compound  space group  method  remark  energy of mixing from Mg2CoZn3 and Mg2CoCu3 in the R-3m structure [meV/atom]
Mg2CoZn2Cu  C2/m, monoclinic  WC  doubtful: it includes the strain energy of another functional's geometry  -27.94